Simulation summary

Compound & Symmetry & Case & Method & Result \\
\hline
Ta₂Nb₂CN & P3m1 & - & GGA-PBEsol & basal-plane ρλ 12.31 10⁻¹⁶ Ω m²; c-axis resistivity–mean free path product 10.25 10⁻¹⁶ Ω m²; Poisson's ratio from the Hill-averaged bulk and shear moduli 0.291; polycrystalline longitudinal sound velocity 6.049 km s⁻¹; transverse sound velocity vt of the polycrystalline aggregate 3.285 km s⁻¹; ΘD (elastic) 458.1 K \\
CaNi2Ga & R-3m & - & r2SCAN meta-GGA & basal-plane ρλ 7.083 10⁻¹⁶ Ω m²; c-axis resistivity–mean free path product 35.04 10⁻¹⁶ Ω m² \\
MgYPt₂Al₂ & P3̄m1 & - & GGA-PBEsol & basal-plane ρλ 10.82 10⁻¹⁶ Ω m²; c-axis resistivity–mean free path product 11.31 10⁻¹⁶ Ω m²; Poisson's ratio from the Hill-averaged bulk and shear moduli 0.317; polycrystalline longitudinal sound velocity 4.498 km s⁻¹; transverse sound velocity vt of the polycrystalline aggregate 2.327 km s⁻¹; ΘD (elastic) 296.8 K \\
Sr₂CuAg & P4/mmm & - & r2SCAN meta-GGA & basal-plane ρλ 11.37 10⁻¹⁶ Ω m²; c-axis resistivity–mean free path product 11.98 10⁻¹⁶ Ω m² \\
W₂MoPd & P4/mmm & - & r2SCAN meta-GGA & basal-plane ρλ 8.945 10⁻¹⁶ Ω m²; c-axis resistivity–mean free path product 7.177 10⁻¹⁶ Ω m² \\
La2CdCu & P4/mmm & on the lattice of La2AgCu & r2SCAN meta-GGA & basal-plane ρλ 13.85 10⁻¹⁶ Ω m²; c-axis resistivity–mean free path product 14.47 10⁻¹⁶ Ω m² \\
Mo₂RuNi & P4/mmm & - & r²SCAN+rVV10 & basal-plane ρλ 7.534 10⁻¹⁶ Ω m²; c-axis resistivity–mean free path product 7.208 10⁻¹⁶ Ω m² \\
IrPdO₂ & R3̄m & - & GGA-PBEsol & basal-plane ρλ 17.53 10⁻¹⁶ Ω m²; Poisson's ratio from the Hill-averaged bulk and shear moduli 0.390; polycrystalline longitudinal sound velocity 4.992 km s⁻¹; transverse sound velocity vt of the polycrystalline aggregate 2.122 km s⁻¹; ΘD (elastic) 308.9 K \\
BaAuZn₂ & R3m & - & r2SCAN meta-GGA & basal-plane ρλ 12.25 10⁻¹⁶ Ω m²; c-axis resistivity–mean free path product 36.59 10⁻¹⁶ Ω m² \\
SiZrCN & R3m & - & GGA-PBEsol & basal-plane ρλ 10.98 10⁻¹⁶ Ω m²; c-axis resistivity–mean free path product 11.58 10⁻¹⁶ Ω m² \\
AlLaPtAu & R3m & - & r2SCAN meta-GGA & basal-plane ρλ 10.82 10⁻¹⁶ Ω m²; c-axis resistivity–mean free path product 22.09 10⁻¹⁶ Ω m² \\
NbRhPtCu & I4̄m2 & - & r2SCAN meta-GGA & basal-plane ρλ 14.27 10⁻¹⁶ Ω m²; c-axis resistivity–mean free path product 7.987 10⁻¹⁶ Ω m² \\
LaHfCu₂ & P4/mmm & on the lattice of LaHfRh2 & GGA-PBEsol & basal-plane ρλ 7.671 10⁻¹⁶ Ω m²; c-axis resistivity–mean free path product 11.63 10⁻¹⁶ Ω m² \\
Ta & Im-3m & +2% uniaxial strain along [001] & AM05 & basal-plane ρλ 4.183 10⁻¹⁶ Ω m²; c-axis resistivity–mean free path product 4.457 10⁻¹⁶ Ω m² \\
PtNiAl2 & I-4m2 & - & r2SCAN meta-GGA & basal-plane ρλ 11.60 10⁻¹⁶ Ω m²; c-axis resistivity–mean free path product 20.25 10⁻¹⁶ Ω m² \\
ZrNb₂Al & P4/mmm & - & GGA-PBEsol & basal-plane ρλ 9.758 10⁻¹⁶ Ω m²; c-axis resistivity–mean free path product 9.614 10⁻¹⁶ Ω m²; Poisson's ratio from the Hill-averaged bulk and shear moduli 0.303; polycrystalline longitudinal sound velocity 5.532 km s⁻¹; transverse sound velocity vt of the polycrystalline aggregate 2.940 km s⁻¹; ΘD (elastic) 372.8 K \\
LuScTe & P4/nmm & - & GGA-PBEsol & basal-plane ρλ 15.45 10⁻¹⁶ Ω m²; c-axis resistivity–mean free path product 20.45 10⁻¹⁶ Ω m²; Poisson's ratio from the Hill-averaged bulk and shear moduli 0.302; polycrystalline longitudinal sound velocity 3.838 km s⁻¹; transverse sound velocity vt of the polycrystalline aggregate 2.044 km s⁻¹; ΘD (elastic) 238.9 K \\
SrLaAg₂Si₂ & P3̄m1 & - & GGA-PBEsol & basal-plane ρλ 17.79 10⁻¹⁶ Ω m²; c-axis resistivity–mean free path product 180.2 10⁻¹⁶ Ω m²; Poisson's ratio from the Hill-averaged bulk and shear moduli 0.290; polycrystalline longitudinal sound velocity 4.340 km s⁻¹; transverse sound velocity vt of the polycrystalline aggregate 2.360 km s⁻¹; ΘD (elastic) 273.6 K \\